Computed values

crystal & symmetry & system & functional & remark & formation energy [eV per atom] \\
\hline
FeNiZn₄Cd₂ & No. 123 & - & SOGGA & doubtful: it includes the strain energy of another functional's geometry & 0.06 \\
Zr₂GaC & No. 160 & - & SevenNet-0 (machine-learned potential) & - & -0.74 \\
Gd₄BiSbO₄ & No. 59 & superlattice period 2 + 2 & MACE-MPA-0 (machine-learned potential) & - & -2.76 \\
InAlNSb & P-4m2 & - & r2SCAN & - & -0.19 \\
CrHfCN & No. 51 & superlattice period 2 + 2 & r²SCAN+rVV10 & - & -0.95 \\
MgIr₂CoC & No. 123 & - & LDA & - & -0.07 \\
SnSi₄C & No. 8 & - & HSE06 & doubtful: it includes the strain energy of another functional's geometry & 0.32 \\
TaTiIr₁₀ & No. 51 & superlattice period 2 + 2 & PBEsol & - & -0.43 \\
SrYLuH₈ & No. 47 & superlattice period 1 + 1 & LDA & doubtful: it includes the strain energy of another functional's geometry & -0.48 \\
Sc₃BiSbTe & No. 13 & superlattice period 2 + 2 & LDA & doubtful: it includes the strain energy of another functional's geometry & -1.05 \\
BaAgS2 & Cmcm & - & LDA & - & -1.25 \\
KNaCu2Se2 & P-3m1 & - & PET-OMAD-S (machine-learned potential) & - & -0.63 \\